Calculated properties

According to SevenNet-0 (machine-learned potential), B substituting for C in ScTaCO [P-6m2] (1 in 8) has a substitution energy of 0.9 eV.
At the r2SCAN level, N substituting for C (next to 4 Ta) in TaSiC2 [P63mc] (1 in 24) (remark: doubtful: it includes the strain energy of another functional's geometry) shows a substitution energy of -1.6 eV.